| Formula | Space group | Case | Functional | Remark | Result |
|---|---|---|---|---|---|
| orthorhombic ZnSr | Pnma | (210)-oriented surface | DFT (r2SCAN) | - | r2SCAN NH3(g) dissociative chemisorption barrier 0.23 eV; r2SCAN activation energy for dissociation of adsorbed NH3 0.99 eV; r²SCAN transition state energy for dissociative chemisorption of NH3 0.23 eV; adsorption energy of the undissociated NH3 molecule with the r²SCAN meta-GGA -0.76 eV; r2SCAN dissociative adsorption energy of NH3 (adjacent fragments) -1.26 eV |
| Tm3Cu4Ge4 | Immm | (110) surface | DFT (r2SCAN) | on (110), with the saddle 0.25 eV below the gas | r2SCAN NH3(g) dissociative chemisorption barrier 0.00 eV |
| tetragonal CuThSb2 | P4/nmm | (112)-oriented surface | DFT (r2SCAN) | on (112), with the saddle 0.35 eV below the gas | r2SCAN NH3(g) dissociative chemisorption barrier 0.00 eV |
| orthorhombic Ga2NiY | Cmcm | (010)-oriented surface | DFT (r2SCAN) | - | r2SCAN NH3(g) dissociative chemisorption barrier 0.00 eV; r2SCAN activation energy for dissociation of adsorbed NH3 0.82 eV; r²SCAN transition state energy for dissociative chemisorption of NH3 -0.20 eV; adsorption energy of the undissociated NH3 molecule with the r²SCAN meta-GGA -1.03 eV; r2SCAN dissociative adsorption energy of NH3 (adjacent fragments) -1.42 eV |
| orthorhombic Cu4Sc3Ge4 | Immm | (121)-oriented surface | DFT (r2SCAN) | on (121), with the saddle 0.02 eV below the gas | r2SCAN NH3(g) dissociative chemisorption barrier 0.00 eV |
| orthorhombic cobalt monoboride (CoB) | Pnma | (210)-oriented surface | DFT (r2SCAN) | - | r2SCAN NH3(g) dissociative chemisorption barrier 0.17 eV; r2SCAN activation energy for dissociation of adsorbed NH3 1.29 eV; r²SCAN transition state energy for dissociative chemisorption of NH3 0.17 eV; adsorption energy of the undissociated NH3 molecule with the r²SCAN meta-GGA -1.13 eV; r2SCAN dissociative adsorption energy of NH3 (adjacent fragments) -1.22 eV |
| LuFe2Si2 | I4/mmm | (001) surface | DFT (r2SCAN) | on (001), with the saddle 0.42 eV below the gas | r2SCAN NH3(g) dissociative chemisorption barrier 0.00 eV |